PBEsol gives LaNi$_{4}$Ge$_{2}$ (space group I4/mcm) a unit-cell parameter a of 7.358 angstrom and a c-axis lattice parameter of 7.434 angstrom.
HSEsol gives the (11-20) facet of Y$_{3}$PdAg$_{2}$ (space group P-3m1) (10.0 Å slab) a N(E) within ~0.2 eV of E$_{F}$ of 0.669 states/eV per atom.
HSE06 predicts that a neutral N vacancy (site 3 of 4) in HfTi5N6 (space group P4/mmm) (48-atom cell) has a N(E) within ~0.4 eV of E$_{F}$ of 0.337 states/eV per atom.
PBEsol+DMFT gives the (110) facet of Hf$_{2}$MnIr (space group P4/mmm) (9.0 Å slab) a max. long-lived d moment (PM state) of 2.977 Bohr magnetons and a maximum short-time (τ = 0) d-shell moment of 3.253 Bohr magnetons.
PET-OMat-S (machine-learned potential) gives Ni substituting for Pt in Ir3Pt (space group I4/mmm) (1 in 8) a substitution energy E$_{sub}$ of -0.14 eV.
r2SCAN predicts that Co$_{5}$Pt$_{7}$ (space group Cm) has a unit-cell parameter a of 11.27 angstrom, a lattice parameter b of 3.818 angstrom and a c-axis lattice parameter of 8.547 angstrom.
PBEsol predicts that substitutional tin on the platinum site ($\mathrm{Sn_{Pt}}$) in A15 Cr$_{3}$Pt (space group Pm-3n) (1 in every 8 substituted) has a substitution energy E$_{sub}$ of 0.93 eV.
HISS predicts that the (110) facet of NH$_{4}$At (space group P-43m) (12.3 Å slab) has a VBM depth below vacuum of 5.71 eV.
SevenNet-0 (machine-learned potential) gives a neutral missing gallium atom ($\mathrm{V_{Ga}}$) (site 2 of 3) in Sc$_{4}$InGa$_{3}$N$_{8}$ (space group P3m1) (48-atom simulation cell, with respect to the elemental phases) (remark: doubtful: the cells may differ in a second way, such as a distortion that only some of them made, so their differences needn't come from the stated change) a formation energy of 4.41 eV.
r2SCAN predicts that substitutional silver on the nickel site ($\mathrm{Ag_{Ni}}$) in MgNiAu$_{6}$ (space group P4/mmm) (1 in every 4 substituted) has a N(E) within ~0.4 eV of E$_{F}$ of 0.405 states/eV per atom.
HSE06 predicts that substitutional lead on the gold site ($\mathrm{Pb_{Au}}$) in TiAu$_{4}$ (space group C2/m) (1 in every 24 substituted) has a substitution energy E$_{sub}$ of 2.04 eV.
HSE12s predicts that the (11-20) surface of Ca2Ni3CuSi2 (space group P3m1) (9.9 Å film) (remark: doubtful: it includes the strain energy of another functional's geometry) has an E$_{surf}$ of 1.39 J m⁻².